DFT results

Ga₈Rh₅IrLa₄Mg₂ (space group Fmm2) / PBEsol / energy of mixing from MgLa2Ir3Ga4 and MgLa2Rh3Ga4 in the P-4m2 structure 0.311 meV/atom